Calculations on tetragonal P42/nmc Hf0.5Zr0.5O2 (film constrained in plane to the (111) net of the polar phase, biaxially strained by -3%, own lowest-energy orientation, alloy modeled by one Hf16Zr16O64 SQS) with HSE06 on r2SCAN+rVV10 geometries (remark: not checked against measurements; the tetragonal cell is distorted, and is tetragonal only on average) yield a calculated band gap of 6.1 eV.
Calculations on 3.12 cat.% Si-doped tetragonal ZrO2 (P42/nmc) with 1.56% uncompensated O vacancies per O site (σ = 0, single SQS configuration, Zr31SiO63) with HSE06 on r2SCAN+rVV10 geometries (remark: not checked against measurements) yield a calculated band gap (counting any defect levels) of 2.2 eV.
With r2SCAN, we obtain for Mg-Hf co-doped h-BN-like GaN (25% Mg, 25% Hf of cation sites), constrained to be planar (σ = 0, single SQS configuration, Ga24Mg12Hf12N48) (remark: the same calculation in HSE06 missed its lab check) a calculated band gap (counting any defect levels) of 1.9 eV.
With r2SCAN+rVV10, we obtain for ZrO2, tetragonal, S.G. P42/nmc, cation sites 3.12% Mg and 3.12% W (σ = 0, single SQS configuration, Zr30MgWO64) (remark: not checked against measurements) a calculated band gap (counting any defect levels) of 3.4 eV.
Calculations on vacancy-compensated Sr-doped Pca2₁ ZrO2, Sr on 3.12% of cation sites and vacancies on 1.56% of O sites ((001) film, +2% biaxial strain, Zr31SrO63 SQS cell, homogeneous polarization switching via the tetragonal phase) with HSE06 on r2SCAN+rVV10 geometries (remark: the tetragonal structure is no minimum here, so the path may pass by others) yield a calculated band gap (at the transition state) of 5.3 eV.
Calculations on vacancy-compensated Mg-doped Pca2₁ HfO2, Mg on 3.12% of cation sites and vacancies on 1.56% of O sites ((001) film, -1% biaxial strain, Hf31MgO63 SQS cell, homogeneous polarization switching via the tetragonal phase) with HSE06 on r2SCAN+rVV10 geometries yield a calculated band gap (at the transition state) of 5.9 eV.
Calculations on layered hexagonal (held flat) GaN with La on 16.7% of the cation sites (clamped to the wurtzite phase's (0001) plane at -3% biaxial strain, one quasi-random Ga40La8N48 cell) with r2SCAN+rVV10 (remark: the same calculation in HSE06 missed its lab check) yield a calculated band gap (counting any defect levels) of 1.2 eV.
Calculations on an (010)-oriented 180° domain boundary in polar orthorhombic HfO2, space group Pca2_1 (Pbca-like wall (tetragonal pattern reversed, polar layers in register), +1% biaxial strain across the polar axis) with HSE06 on r2SCAN+rVV10 geometries (remark: not checked against measurements) yield a calculated band gap (of a single domain, on the supercell's k-mesh) of 6.1 eV, a calculated band gap (with the walls, on the supercell's k-mesh) of 6.0 eV, a VBM position relative to the single-domain VBM of -0.01 eV and a conduction band edge relative to a single domain's of -0.12 eV.
Calculations on tetragonal (P42/nmc) Hf0.5Zr0.5O2 with Y on 3.12% of the cation sites, Gd on 3.12% of the cation sites and compensating vacancies on 1.56% of the O sites (stress-free, one quasi-random Hf15Zr15YGdO63 cell) with HSE06 (remark: not checked against measurements; 4f levels left out) yield a calculated band gap (counting any defect levels) of 5.8 eV.
Calculations on antipolar orthorhombic (Pbca) ZrO2 with Si on 6.25% of the cation sites (clamped to the polar phase's (111) plane at -3% biaxial strain, in its own lowest orientation, one quasi-random Zr30Si2O64 cell) with LDA (remark: not checked against measurements) yield a calculated band gap (counting any defect levels) of 3.4 eV.
With HSE06 on r2SCAN+rVV10 geometries, we obtain for polar orthorhombic (Pca21) ZrO2 with Ce on 12.5% of the cation sites (stress-free, one quasi-random Zr28Ce4O64 cell, uniform polarization reversal with the polar and spacer layers swapping roles) a calculated band gap (at the transition state) of 4.0 eV.
With HSE06 on r2SCAN+rVV10 geometries, we obtain for perovskite SrTiO3 with 1 Mg for Ti and 2 Ta for Ti in 8 formula units (lowest arrangement found, stress-free, space group P1) (remark: not checked against measurements; its symmetry isn't settled) a calculated band gap of 3.6 eV.
Calculations on zinc blende Al0.75Sc0.25N with P on 8.33% of the anion sites (stress-free, one quasi-random Al36Sc12P4N44 cell) with r2SCAN (remark: the same calculation in HSE06 missed its lab check) yield a calculated band gap (counting any defect levels) of 2.2 eV.
Calculations on wurtzite AgI, 180° domain wall, (11-20) wall plane ((11-20) armchair IDB, ε_xx = ε_yy = -3% with z ∥ c) with r2SCAN+rVV10 (remark: not checked against measurements; small changes of the gap are unreliable) yield a calculated band gap (of a single domain, on the supercell's k-mesh) of 1.7 eV, a calculated band gap (with the walls, on the supercell's k-mesh) of 1.7 eV, a VBM position relative to the single-domain VBM of -0.04 eV and a conduction band edge relative to a single domain's of -0.07 eV.
With r2SCAN+rVV10, we obtain for Hf0.5Zr0.5O2, tetragonal, S.G. P42/nmc, cation sites 3.12% Y and 3.12% Ta (σ = 0, single SQS configuration, Hf15Zr15YTaO64) (remark: not checked against measurements) a calculated band gap (counting any defect levels) of 4.5 eV.
Calculations on wurtzite Al0.83Sc0.17N containing 12.5 at.% yttrium relative to total cations (σ = 0, single SQS configuration, Al34Sc8Y6N48) with LDA (remark: the same calculation in HSE06 missed its lab check) yield a calculated band gap (counting any defect levels) of 3.2 eV.